MgZnSi2O6 [I222] was studied in GGA-PBEsol, where its conduction-band effective mass equals 0.49 m0.

K2Na2ThS4 [C2/m] was studied in HSE (remark: doubtful), where its conduction-band effective mass equals 0.93 m0.

RbLi2As [Fm-3m] was studied in HSE, where its conduction-band effective mass equals 0.17 m0.

Na2YScS4 [P2/m] was studied in LDA (remark: doubtful), where its conduction-band effective mass equals 0.58 m0.